Computed values

At the DFT-LDA level, Pd substituting for Ni in Sc5Ni2Sn [Fmmm] (1 in 8) (remark: doubtful: it includes the strain energy of another functional's geometry) shows a substitution energy E_sub of -0.73 eV.

At the MS1 level, Nb substituting for Hf in Hf2Si [I4/mcm] (1 in 16) (remark: doubtful: it includes the strain energy of another functional's geometry) shows a substitution energy E_sub of 0.15 eV.

At the r2SCAN+rVV10 level, the point defect Ru_Fe in rhombohedral MnFe₂Ni₂ [R3̄m, No. 166] (1/14 substitution) (remark: doubtful: it includes the strain energy of another functional's geometry) shows a substitution energy E_sub of 0.44 eV.

At the PET-OMat-S (machine-learned potential) level, Se substituting for S in Y5SnS4 [I4/m] (1 in 12) shows a substitution energy E_sub of 0.37 eV.

At the SevenNet-l3i5+D3(BJ) (machine-learned potential) level, As substituting for Se (site 5 of 8) in Ga3AlSe4 [P3m1] (1 in 24) shows a substitution energy E_sub of 1.27 eV.

At the r²SCAN level, Mg substituting for Sn in rock-salt SnTe [Fm-3m] (1 in 16) shows a substitution energy E_sub of -1.25 eV.

At the r2SCAN+SOC level, Nb substituting for V (site 2 of 8) in V2IrCoGe2 [Pm] (1 in 16) (remark: doubtful: it includes the strain energy of another functional's geometry) shows a substitution energy E_sub of -0.19 eV.

According to r²SCAN, the point defect Ga_Sn (site 1 of 2) in orthorhombic Ni₆AuIn₃Sn₂ [Pmm2, No. 25] (1/4 substitution) has a substitution energy E_sub of -0.10 eV.